Si3C (R3m, rhombohedral); Tersoff (force field); lowest optical phonon at the zone centre (negative if imaginary) 235.5 cm⁻¹
Zn2Br3I (P-6m2); DFT (LDA); lowest optical phonon at the zone centre (negative if imaginary) -42.05 cm⁻¹
chalcopyrite zinc tin phosphide; MACE-MPA-0 (machine-learned potential); lowest optical phonon at the zone centre (negative if imaginary) 92.01 cm⁻¹
Mg3HgS2Te2 (P3m1, trigonal); PET-OMat-S (machine-learned potential); lowest optical phonon at the zone centre (negative if imaginary) 23.39 cm⁻¹